* c-BP, Mg replacing B (Mg<sub>B</sub>): r²SCAN distance from the Mg atom to its nearest neighbour, P (charge 0) 2.23 Å, displacement of the Mg atom from the lattice site (charge 0) 0.05 Å, distance from the Mg atom to its nearest neighbour, P (charge -1) 2.21 Å, displacement of the Mg atom from the lattice site (charge -1) 0.02 Å